DFT results

When SrReF6 (R-3) is calculated with GGA-PBEsol, the lowest optical-branch frequency at the BZ center (negative for an imaginary mode) is 21.36 cm⁻¹.
When SnGe6C (P3m1) (+1.5% uniaxial strain along [0001]) is calculated with MACE-MPA-0 (machine-learned potential), the average volume per atom is 22.1 Å³ per atom.
When zinc selenide (ZnSe) (uniaxially strained by -3% along [111]) is calculated with r²SCAN, the lattice parameter along the a axis is 5.638 angstrom, the volumetric mass density is 5.355 g/cm^3, the average nearest-neighbor distance is 2.425 angstrom, the d_min(Zn–first shell) is 2.425 angstrom, the distance from Zn to its farthest first-shell neighbor is 2.447 angstrom and the mean transverse normal strain is 0.766 %. In experiments on unstrained ZnSe (F-43m), a = 5.67 Å (298 K). In experiments on unstrained ZnSe (zincblende, F-43m), the density is 5.3 g/cm³ (300 K).
When Zr2VMo2 (R-3m) (in the unit cell of Ti2VMo2) is calculated with SCAN+rVV10, the D(E) averaged from about 0.2 eV below to about 0.2 eV above EF is 0.930 states/eV per atom.